First-principles data

Cd₆Se₅Te [R3], substitutional copper impurity at the cadmium site (site 3 of 4), sublattice concentration 1/12
functional: DFT-LDA
remark: doubtful
net spin moment of the cell: 0.416 μB
largest spin moment on one atom: 0.093 μB

Li₃Ga₂ [R-3m], neutral carbon interstitial defect, 35-atom supercell, Ga-rich conditions
functional: PW91
remark: doubtful: it includes the strain energy of another functional's geometry
formation energy: 2.80 eV